Computed values

4H-SiC, interstitial hydrogen atom adjacent to carbon on the silicon site, 4H polytype, charge 0, spin 1/2, on the hexagonal site of Si, about Cs symmetry, nucleus: C with 4 Si at 1.88 to 1.89 Å, 4.35 Å from the atom with the most spin, mean of 2 alike | HSE06 | isotropic ¹³C hyperfine coupling a 19.7 MHz | axial ¹³C hyperfine coupling b (A∥ = a + 2b) 1.65 MHz | net spin on the atom (in its Voronoi cell) 0.018 electrons | net s spin on the atom (in its PAW sphere) 0.003 electrons | net p spin on the atom (in its PAW sphere) 0.009 electrons